Calculated properties

compound	case	method	remark	result
bare W(110) surface	reaction C4H9S* + H2O → BuSH + OH* at a full inhibitor layer of butanethiol (bound by BuSH → C4H9S* + ½ H2; 6.1 per nm²), lateral cell area: 1.48 nm²	RPBE//r2SCAN+rVV10	r2SCAN+rVV10 missed its lab check on layers' densities and losses; includes a rearrangement of the surface	energy barrier with respect to the adsorbed state 0.34 eV
amorphous HfO2 surface bearing 6.7 OH groups per nm²	reaction O-H* + HfCp(NMe2)3 → O-Hf(C5H5)(NMe2)2* + HNMe2 (HfCp(NMe2)3 = (cyclopentadienyl)tris(dimethylamido)hafnium) at a full inhibitor layer of 1-octanethiol (bound by OctSH + OH* → C8H17S* + H2O; 4.2 per nm²), A = 1.19 nm², P = 10 Pa	transition-state theory on HSE06-D3(BJ)//r2SCAN+rVV10	not checked against measurements; from a constrained structure, not a true saddle; one patch of a glass that a learned potential made; with estimated vibrations	log10 of the rate constant from the adsorbed state in s⁻¹ at 250 °C -111.2
bare Mo(110)	reaction ZnEt2 → ZnEt* + Et* (ZnEt2 = diethylzinc) at a full inhibitor layer of butanethiol (bound by BuSH → C4H9S* + ½ H2; 5.9 per nm²), 1.54 nm² cell, gas at 10 Pa	transition-state theory on optB88-vdW//r2SCAN+rVV10	not checked against measurements; from a constrained structure, not a true saddle; the inhibitors move aside, over an unknown barrier; the product can fall back, so it assumes a further step that takes 1 s; the top may be a constrained point on the way into the layer; with estimated vibrations	log10 of the site-normalized net reaction rate in s⁻¹ at 150 °C, with competing channels neglected -22.5; log10 of the site-normalized net reaction rate in s⁻¹ at 250 °C, with competing channels neglected -20.8; log10 of the site-normalized net reaction rate in s⁻¹ at 350 °C, with competing channels neglected -19.6
bare Ru(0001)	reaction C4H7O2* + H2O → nPrCOOH + OH* at a full inhibitor layer of butanoic acid (bound by nPrCOOH → C4H7O2* + ½ H2; 6.3 per nm²), 1.57 nm² cell, gas at 10 Pa	transition-state theory on r2SCAN+rVV10	this method missed its lab check on layers' densities and losses; includes a rearrangement of the surface; the saddle may be that of another motion	Ea(from adsorbed state, 250 °C) in the Arrhenius rate law 1.12 eV; log10 of the forward prefactor in s⁻¹ at 250 °C, with the adsorbed state as the initial state 13.2; log10 of the rate constant from the adsorbed state in s⁻¹ at 250 °C 2.4